H in place of one Al atom in the top plane of the Al-terminated RuAl(100) surface (H sits at the side of the vacancy, whose formation is included) was studied in rev-vdW-DF2, where its height of H above the clean surface's top atoms equals -0.80 Å, its displacement of H from the lattice site equals 0.92 Å, its distance from H to the nearest Ru equals 1.82 Å, its distance from H to the nearest Al equals 2.10 Å, its Bader charge of H equals -0.20 e and its largest displacement of a host atom equals 0.06 Å.